Task: estimate the PET-OMAD-S (machine-learned potential) result for Ti3Si5C8 in #156.
Answer: G_Hill 93.33 GPa, VRH-averaged elastic modulus E 240.1 GPa, stiffness matrix element C11 356.0 GPa, stiffness matrix element C12 110.1 GPa, stiffness matrix element C13 94.31 GPa and stiffness matrix element C33 373.8 GPa

Task: estimate the SevenNet-l3i5 (machine-learned potential) result for Mn4Fe2PbGa in P-4m2 (remark: not the ground state; doubtful: it relaxed to a cell whose proportions differ from the given one's by over 8%).
Answer: G_Hill 45.00 GPa, VRH-averaged elastic modulus E 116.7 GPa, stiffness matrix element C11 126.9 GPa, stiffness matrix element C12 105.2 GPa, stiffness matrix element C13 67.32 GPa and stiffness matrix element C33 130.1 GPa

Q: What does MACE-MPA-0 (machine-learned potential) give for ordered Ba0.5Ca0.5SnO3 in #123?
A: The G_Hill is 80.13 GPa, the VRH-averaged elastic modulus E is 202.3 GPa, the stiffness matrix element C11 is 262.8 GPa, the stiffness matrix element C12 is 87.46 GPa, the stiffness matrix element C13 is 77.54 GPa and the stiffness matrix element C33 is 266.6 GPa.

Task: estimate the PET-OMat-S (machine-learned potential) result for Co4Pt5 in #139.
Answer: G_Hill 83.90 GPa, VRH-averaged elastic modulus E 217.8 GPa, stiffness matrix element C11 308.6 GPa, stiffness matrix element C12 84.89 GPa, stiffness matrix element C13 148.0 GPa and stiffness matrix element C33 240.8 GPa

Q: What does PET-OMat-S (machine-learned potential) give for VPSe in #71?
A: The G_Hill is 90.82 GPa, the VRH-averaged elastic modulus E is 217.3 GPa, the Poisson's ratio from the Hill-averaged bulk and shear moduli is 0.196, the speed of sound (longitudinal, polycrystalline) is 6.421 km s⁻¹, the speed of sound (shear waves, polycrystal) is 3.947 km s⁻¹ and the θD^el is 522.6 K.

Task: estimate the PET-OMat-S (machine-learned potential) result for ordered Sc0.4In0.4Ga0.2N in #166.
Answer: G_Hill 78.45 GPa, VRH-averaged elastic modulus E 205.3 GPa, stiffness matrix element C11 332.4 GPa, stiffness matrix element C12 125.0 GPa, stiffness matrix element C13 85.97 GPa and stiffness matrix element C33 350.1 GPa

Task: estimate the MACE-MPA-0 (machine-learned potential) result for Ru3Mo3Ni2 in #99.
Answer: G_Hill 101.7 GPa, VRH-averaged elastic modulus E 271.7 GPa, stiffness matrix element C11 373.1 GPa, stiffness matrix element C12 232.2 GPa, stiffness matrix element C13 226.3 GPa and stiffness matrix element C33 377.0 GPa

Q: What does MACE-MPA-0+D3(BJ) (machine-learned potential) give for Cu2ZnI4 in #42?
A: The G_Hill is 11.85 GPa, the VRH-averaged elastic modulus E is 30.71 GPa, the stiffness matrix element C11 is 33.53 GPa, the stiffness matrix element C12 is 20.92 GPa, the stiffness matrix element C13 is 20.20 GPa and the stiffness matrix element C33 is 35.60 GPa.

Q: What does vdW-DF-C09 give for Na2Li2CaBi2 in #166?
A: The G_Hill is 19.12 GPa, the VRH-averaged elastic modulus E is 46.03 GPa, the stiffness matrix element C11 is 56.77 GPa, the stiffness matrix element C12 is 11.45 GPa and the stiffness matrix element C13 is 13.46 GPa.

Task: estimate the Stillinger-Weber (force field) result for ordered Hg0.5Cd0.5Se0.5Te0.5 in #115.
Answer: G_Hill 19.89 GPa, VRH-averaged elastic modulus E 52.29 GPa, stiffness matrix element C11 74.92 GPa, stiffness matrix element C12 28.41 GPa, stiffness matrix element C13 36.94 GPa and stiffness matrix element C33 67.81 GPa

Q: What does SevenNet-l3i5 (machine-learned potential) give for V6NiGe in #200?
A: The G_Hill is 42.94 GPa, the VRH-averaged elastic modulus E is 119.4 GPa, the stiffness matrix element C11 is 225.2 GPa, the stiffness matrix element C12 is 160.6 GPa, the stiffness matrix element C44 is 52.00 GPa and the Poisson's ratio from the Hill-averaged bulk and shear moduli is 0.391.

Q: What does PET-MAD-S 1.6 (machine-learned potential) give for Ti6InBi in Pm-3?
A: The G_Hill is 22.96 GPa, the VRH-averaged elastic modulus E is 63.93 GPa, the stiffness matrix element C11 is 178.5 GPa, the stiffness matrix element C12 is 59.48 GPa, the stiffness matrix element C44 is 10.58 GPa and the Poisson's ratio from the Hill-averaged bulk and shear moduli is 0.393.

Q: What does PET-OMat-S (machine-learned potential) give for TiWAlC in P-3m1?
A: The G_Hill is 108.9 GPa, the VRH-averaged elastic modulus E is 266.0 GPa, the stiffness matrix element C11 is 286.6 GPa, the stiffness matrix element C12 is 70.36 GPa, the stiffness matrix element C13 is 102.7 GPa and the stiffness matrix element C33 is 311.5 GPa.

Task: estimate the PET-OMat-S (machine-learned potential) result for ordered MnAl1.5Ga1.5 in #10.
Answer: G_Hill 55.72 GPa, VRH-averaged elastic modulus E 142.4 GPa, energy relative to the ordered C222 structure 5.318 meV atom⁻¹, Poisson's ratio from the Hill-averaged bulk and shear moduli 0.278, speed of sound (longitudinal, polycrystalline) 5.607 km s⁻¹ and speed of sound (shear waves, polycrystal) 3.109 km s⁻¹

Q: What does PET-MAD-S 1.6 (machine-learned potential) give for Zr5Ga6 in #65?
A: The G_Hill is 71.58 GPa, the VRH-averaged elastic modulus E is 177.9 GPa, the Poisson's ratio from the Hill-averaged bulk and shear moduli is 0.242, the speed of sound (longitudinal, polycrystalline) is 5.489 km s⁻¹, the speed of sound (shear waves, polycrystal) is 3.200 km s⁻¹ and the θD^el is 396.9 K.

Q: What does PBEsol+D3(BJ) give for As2Se3 in #164?
A: The G_Hill is 28.06 GPa, the VRH-averaged elastic modulus E is 73.00 GPa, the stiffness matrix element C11 is 120.0 GPa, the stiffness matrix element C12 is 42.34 GPa and the stiffness matrix element C13 is 36.34 GPa.
In the lab, As2Se3 (amorphous) shows a shear modulus of 7 GPa (solid-like (unrelaxed) modulus of the glass). In the lab, As2Se3 (amorphous, glass) shows a Young's modulus of 18.3 GPa.

Task: estimate the PET-OMat-S (machine-learned potential) result for PdNi2Sn in #123.
Answer: G_Hill 63.32 GPa, VRH-averaged elastic modulus E 167.6 GPa, stiffness matrix element C11 226.1 GPa, stiffness matrix element C12 121.5 GPa, stiffness matrix element C13 130.8 GPa and stiffness matrix element C33 205.4 GPa

Q: What does DFT (PBEsol) give for ordered Ba0.5Sr0.5GeSe2 in #10 (at the lattice parameters of BaSrSn2Se4)?
A: The G_Hill is 24.27 GPa, the VRH-averaged elastic modulus E is 58.74 GPa, the Poisson's ratio from the Hill-averaged bulk and shear moduli is 0.210, the speed of sound (longitudinal, polycrystalline) is 3.718 km s⁻¹ and the speed of sound (shear waves, polycrystal) is 2.252 km s⁻¹.

Q: What does DFT (PBEsol) give for Rb2NaMnH6 in #164?
A: The G_Hill is 8.34 GPa, the VRH-averaged elastic modulus E is 20.55 GPa, the stiffness matrix element C11 is 27.88 GPa, the stiffness matrix element C12 is 9.45 GPa, the stiffness matrix element C13 is -0.60 GPa and the stiffness matrix element C33 is 43.34 GPa.

Task: estimate the PET-OMat-S (machine-learned potential) result for Cr3Sn in #223.
Answer: G_Hill 81.00 GPa, VRH-averaged elastic modulus E 215.3 GPa, stiffness matrix element C11 341.2 GPa, stiffness matrix element C12 144.9 GPa, stiffness matrix element C44 71.23 GPa and Poisson's ratio from the Hill-averaged bulk and shear moduli 0.329

Q: What does PET-OMAD-S (machine-learned potential) give for ordered LiIn0.5Ga0.5Se2 in #121?
A: The G_Hill is 10.72 GPa, the VRH-averaged elastic modulus E is 26.29 GPa, the Poisson's ratio from the Hill-averaged bulk and shear moduli is 0.226, the speed of sound (longitudinal, polycrystalline) is 2.577 km s⁻¹, the speed of sound (shear waves, polycrystal) is 1.532 km s⁻¹ and the θD^el is 176.6 K.

Q: What does MACE-MPA-0 (machine-learned potential) give for MgNiC2O6 in #148?
A: The G_Hill is 66.60 GPa, the VRH-averaged elastic modulus E is 167.3 GPa, the stiffness matrix element C11 is 257.2 GPa, the stiffness matrix element C12 is 77.42 GPa, the stiffness matrix element C13 is 58.69 GPa and the stiffness matrix element C33 is 158.9 GPa.

Q: What does MACE-MPA-0 (machine-learned potential) give for HfZr2CrC4 in #12?
A: The G_Hill is 155.9 GPa, the VRH-averaged elastic modulus E is 377.7 GPa, the Poisson's ratio from the Hill-averaged bulk and shear moduli is 0.211, the speed of sound (longitudinal, polycrystalline) is 7.260 km s⁻¹, the speed of sound (shear waves, polycrystal) is 4.393 km s⁻¹ and the θD^el is 634.2 K.

Q: What does Stillinger-Weber (force field) give for Cd3Zn3S2Se4 in #6?
A: The G_Hill is 32.32 GPa, the VRH-averaged elastic modulus E is 83.29 GPa, the Poisson's ratio from the Hill-averaged bulk and shear moduli is 0.288, the speed of sound (longitudinal, polycrystalline) is 4.553 km s⁻¹, the speed of sound (shear waves, polycrystal) is 2.482 km s⁻¹ and the θD^el is 285.4 K.

Q: What does SevenNet-l3i5 (machine-learned potential) give for Ba3Mn2O7 in #44 (remark: doubtful)?
A: The G_Hill is 46.80 GPa, the VRH-averaged elastic modulus E is 118.1 GPa, the Poisson's ratio from the Hill-averaged bulk and shear moduli is 0.262, the speed of sound (longitudinal, polycrystalline) is 4.911 km s⁻¹, the speed of sound (shear waves, polycrystal) is 2.788 km s⁻¹ and the θD^el is 377.9 K.

Q: What does PET-MAD-S 1.6+D3(BJ) (machine-learned potential) give for In3Al2N2As3 in #44?
A: The G_Hill is 39.92 GPa, the VRH-averaged elastic modulus E is 104.4 GPa, the Poisson's ratio from the Hill-averaged bulk and shear moduli is 0.308, the Vickers hardness predicted by an empirical model is 6.028 GPa, the speed of sound (longitudinal, polycrystalline) is 5.157 km s⁻¹ and the speed of sound (shear waves, polycrystal) is 2.718 km s⁻¹.

Task: estimate the MACE-MPA-0 (machine-learned potential) result for MnZnCd2In3 in C2/m.
Answer: G_Hill 14.84 GPa, VRH-averaged elastic modulus E 40.18 GPa, Poisson's ratio from the Hill-averaged bulk and shear moduli 0.354, speed of sound (longitudinal, polycrystalline) 3.040 km s⁻¹, speed of sound (shear waves, polycrystal) 1.447 km s⁻¹ and θD^el 170.2 K

Task: estimate the PET-MAD-S 1.6 (machine-learned potential) result for Ta3MoSi2 in #42.
Answer: G_Hill 112.5 GPa, VRH-averaged elastic modulus E 281.0 GPa, Poisson's ratio from the Hill-averaged bulk and shear moduli 0.249, speed of sound (longitudinal, polycrystalline) 5.214 km s⁻¹, speed of sound (shear waves, polycrystal) 3.014 km s⁻¹ and θD^el 399.2 K

Task: estimate the BEEF-vdW result for HfTiO4 in Cmmm (on the lattice of HfGeO4).
Answer: G_Hill 104.2 GPa, VRH-averaged elastic modulus E 274.0 GPa, Poisson's ratio from the Hill-averaged bulk and shear moduli 0.315, speed of sound (longitudinal, polycrystalline) 7.370 km s⁻¹ and speed of sound (shear waves, polycrystal) 3.830 km s⁻¹

Q: What does PET-OMat-S (machine-learned potential) give for Sc2AgMg in #63?
A: The G_Hill is 23.29 GPa, the VRH-averaged elastic modulus E is 61.84 GPa, the Poisson's ratio from the Hill-averaged bulk and shear moduli is 0.328, the speed of sound (longitudinal, polycrystalline) is 4.600 km s⁻¹, the speed of sound (shear waves, polycrystal) is 2.330 km s⁻¹ and the θD^el is 279.7 K.

Task: estimate the r2SCAN+rVV10 result for 3R-WS2 in R3m.
Answer: G_Hill 42.05 GPa, VRH-averaged elastic modulus E 102.5 GPa, energy relative to the 2H phase 1.06 meV atom⁻¹ and Poisson's ratio from the Hill-averaged bulk and shear moduli 0.219
Measurements on WS2 (P63/mmc) find a Young's modulus of 302.4 GPa (monolayer).

Q: What does PET-MAD-S 1.6 (machine-learned potential) give for Nb3Ru4Al in #166?
A: The G_Hill is 74.59 GPa, the VRH-averaged elastic modulus E is 198.2 GPa, the stiffness matrix element C11 is 283.0 GPa, the stiffness matrix element C12 is 136.8 GPa, the stiffness matrix element C13 is 148.4 GPa and the stiffness matrix element C33 is 305.6 GPa.